With harmonic transition-state theory on RPBE//rev-vdW-DF2, we obtain for the reaction RhCl(PF3)2* → Rh(PF3)2* + Cl* on Rh(211) precovered with 4.5 Si per nm² (1.78 nm² cell) (remark: the barrier may be far too high, as the path may not begin at the reactant's lowest pose; the barrier may be far too high, as the top wasn't joined to the reactant; no saddle, as the path falls straight to the products; may be too fast, as any rise to the separated fragments isn't counted) a log₁₀ of the surface reaction probability per collision from the gas phase at 300 °C of 0.0.

Calculations on the reaction (CH3)2NNH2* → N(CH3)2* + NH2* on Ir(111) precovered with 1.9 hfac per nm² (1.61 nm² cell, hfac: hexafluoroacetylacetonate) with harmonic transition-state theory on r2SCAN+rVV10//rev-vdW-DF2 (remark: the same calculation in rev-vdW-DF2 missed its lab check on clean surfaces' barriers; any barrier to entering the layer is left out; may be too fast, as any rise to the separated fragments isn't counted) yield a log₁₀ of the reaction probability per gas-surface collision at 300 °C, without blocking by the layer of 0.0.

Calculations on CH3CH(CH3)OH* → CH3C(CH3)OH* + H* on Ru(0001) with 1.9 chd per nm² (1.59 nm² cell, chd: 1,3-cyclohexadiene) with harmonic transition-state theory on rev-vdW-DF2 (remark: this method missed its lab check on clean surfaces' barriers; any barrier to entering the layer is left out; may be too fast, as any rise to the separated fragments isn't counted) yield a log₁₀ of the reaction probability per gas-surface collision at 300 °C, without blocking by the layer of -4.1.

With harmonic transition-state theory on rev-vdW-DF2, we obtain for the elementary step CH3OH* → CH3* + OH* over Mo(110) in the presence of 1.7 preadsorbed C6H6 species per nm² (1.75 nm² cell) (remark: this method missed its lab check on clean surfaces' barriers; the program warned about an electronic state; any barrier to entering the layer is left out) a log₁₀ of the reaction probability per gas-surface collision at 300 °C, without blocking by the layer of -3.9.

With harmonic transition-state theory on RPBE//rev-vdW-DF2, we obtain for the reaction Ni(iPr-dad)2* → Ni(iPr-dad)* + iPr-dad* on Ni/Si-terminated NiSi(111) precovered with 3.9 CH3 per nm² (1.54 nm² cell, iPr-dad: 1,4-diisopropyl-1,4-diazabutadiene) (remark: DFT didn't follow the whole path; may be too fast, as any rise to the separated fragments isn't counted) a log₁₀ of the reaction probability per gas-surface collision at 300 °C, without blocking by the layer of -37.8.

With harmonic transition-state theory on RPBE//rev-vdW-DF2, we obtain for the surface step Al(CH3)2Cl(ads) → Al(CH3)Cl(ads) + CH3(ads) on Al/Ni-terminated NiAl(110) with a preadsorbed CH3 coverage of 7.5 nm⁻² (0.94 nm² cell) (remark: the layer has a lower arrangement that the search missed; the barrier may be far too high, as the path may not begin at the reactant's lowest pose; the saddle has no imaginary mode on a rigid slab; the layer rearranges into a higher form than its reference, and a lower one may exist; may be too fast, as any rise to the separated fragments isn't counted) a log₁₀ of the reaction probability per gas-surface collision at 300 °C, without blocking by the layer of -29.2.

With harmonic transition-state theory on rev-vdW-DF2, we obtain for the reaction SiH2I2* → SiH2I* + I* on Si-terminated C54-TiSi2(111) precovered with 4.4 CH3CH(CH3)O per nm² (1.36 nm² cell) (remark: this method missed its lab check on clean surfaces' barriers; the layer has a lower arrangement that the search missed; the surface itself rearranges; counts from the reactant's rearranged layer; the top may be too high, as its layer is in a higher form than the reactant's; the search may have missed a lower arrangement of the layer; getting through the layer probably has a higher barrier; no saddle, and the path may rise further) a log₁₀ of the reaction probability per gas-surface collision at 300 °C, without blocking by the layer of -13.4.

With harmonic transition-state theory on rev-vdW-DF2, we obtain for the reaction AlCl3* → AlCl2* + Cl* on Al-terminated Al3Ti(110) precovered with 8.6 Br per nm² (1.4 nm² cell) (remark: this method missed its lab check on clean surfaces' barriers; the layer has a lower arrangement that the search missed; the surface itself rearranges; the layer rearranges into a higher form than its reference, and a lower one may exist; may include a further rebuilding of the surface; only an estimate, as no saddle converged; may be too fast, as any rise to the separated fragments isn't counted) a log₁₀ of the reaction probability per gas-surface collision at 300 °C, without blocking by the layer of -8.2.

With harmonic transition-state theory on r2SCAN+rVV10//rev-vdW-DF2, we obtain for the reaction SiHCl3* → SiCl3* + H* on Si-terminated tetragonal MoSi2(112) precovered with 14.5 F per nm² (1.24 nm² cell) (remark: the same calculation in rev-vdW-DF2 missed its lab check on clean surfaces' barriers; the layer has a lower arrangement that the search missed; the surface itself rearranges; the layer rearranges into a higher form than its reference, and a lower one may exist; may include a further rebuilding of the surface; may be too fast, as any rise to the separated fragments isn't counted) a log₁₀ of the reaction probability per gas-surface collision at 300 °C, without blocking by the layer of -14.1.

Calculations on the reaction AlH2(Me-amd)* → AlH2* + Me-amd* on Al/Ir-terminated IrAl(110) (Me-amd: N,N'-dimethylacetamidinate) with harmonic transition-state theory on RPBE//rev-vdW-DF2 (remark: the barrier may be far too high, as the path may not begin at the reactant's lowest pose; DFT didn't follow the whole path) yield a log₁₀ of the surface reaction probability per collision from the gas phase at 300 °C of -2.1.

With harmonic transition-state theory on r2SCAN+rVV10//rev-vdW-DF2, we obtain for the reaction IrCl3* → IrCl2* + Cl* on Si-terminated IrSi(011) (axes b < a < c) precovered with 3.8 N(CH3)2 per nm² (1.57 nm² cell) (remark: the same calculation in rev-vdW-DF2 missed its lab check on clean surfaces' barriers; the saddle has no imaginary mode on a rigid slab; the layer rearranges into a higher form than its reference, and a lower one may exist; an earlier saddle may be higher; may be too fast, as any rise to the separated fragments isn't counted) a log₁₀ of the reaction probability per gas-surface collision at 300 °C, without blocking by the layer of 0.0.

Calculations on RuF5* → RuF4* + F* on Ru/Si-terminated RuSi(110) (CsCl-type) with 10.3 F per nm² already adsorbed (0.97 nm² cell) with harmonic transition-state theory on optB88-vdW//rev-vdW-DF2 (remark: the same calculation in rev-vdW-DF2 missed its lab check on clean surfaces' barriers; the layer has a lower arrangement that the search missed; the surface itself rearranges; counts from the reactant's rearranged layer; the top may be too high, as its layer is in a higher form than the reactant's; the search may have missed a lower arrangement of the layer; may include a further rebuilding of the surface; the layer is metastable; any barrier to entering the layer is left out; no saddle was found on the path; may be too fast, as any rise to the separated fragments isn't counted) yield a log₁₀ of the reaction probability per gas-surface collision at 300 °C, without blocking by the layer of 0.0.

With harmonic transition-state theory on RPBE//rev-vdW-DF2, we obtain for the transfer of one hydrogen atom from SiH2Cl2* to the surface, leaving SiHCl2*, on Cl-modified CoSi(100) (Co/Si-terminated, 8.5 preadsorbed Cl/nm²) (1.17 nm² cell) (remark: the surface itself rearranges; getting through the layer probably has a higher barrier) a log₁₀ of the reaction probability per gas-surface collision at 300 °C, without blocking by the layer of -22.9.

With harmonic transition-state theory on RPBE//rev-vdW-DF2, we obtain for dissociation of adsorbed SiH4 into SiH3* and H* on Si-terminated NbSi2(10-12) bearing 3.9 N(CH3)2 per nm² (1.53 nm² cell) (remark: the layer rearranges into a higher form than its reference, and a lower one may exist; any barrier to entering the layer is left out) a log₁₀ of the reaction probability per gas-surface collision at 300 °C, without blocking by the layer of -8.7.

With harmonic transition-state theory on optB88-vdW//rev-vdW-DF2, we obtain for the reaction AlH3(N(CH3)3)* → AlH3* + N(CH3)3* on Al-terminated γ-TiAl(110) precovered with 7.3 Br per nm² (1.37 nm² cell) (remark: the same calculation in rev-vdW-DF2 missed its lab check on clean surfaces' barriers; the layer has a lower arrangement that the search missed; the barrier may be too high, as the path starts above the reactants' lowest state; the saddle has no imaginary mode on a rigid slab; the surface itself rearranges; counts from the reactant's rearranged layer; the top may be too high, as its layer is in a higher form than the reactant's; may include a further rebuilding of the surface; any barrier to entering the layer is left out; may be too fast, as any rise to the separated fragments isn't counted) a log₁₀ of the reaction probability per gas-surface collision at 300 °C, without blocking by the layer of 0.0.

With harmonic transition-state theory on RPBE//rev-vdW-DF2, we obtain for the reaction Ru(C6H6)(chd)* → Ru(cyclo[CH2CHCHCHCHCH])(C6H6)* + H* on Al-terminated RuAl(100) precovered with 4.3 C2H5 per nm² (1.61 nm² cell, chd: 1,3-cyclohexadiene) (remark: may be too fast, as any rise to the separated fragments isn't counted) a log₁₀ of the reaction probability per gas-surface collision at 300 °C, without blocking by the layer of -27.5.

Calculations on the surface step H2* → 2 H* over Si-terminated TaSi2(10-12) carrying 9.2 Cl per nm² (1.53 nm² cell) with harmonic transition-state theory on RPBE//rev-vdW-DF2 (remark: the layer has a lower arrangement that the search missed; the surface itself rearranges; counts from the reactant's rearranged layer; the top may be too high, as its layer is in a higher form than the reactant's; may include a further rebuilding of the surface; the layer is metastable; getting through the layer probably has a higher barrier) yield a log₁₀ of the reaction probability per gas-surface collision at 300 °C, without blocking by the layer of -8.6.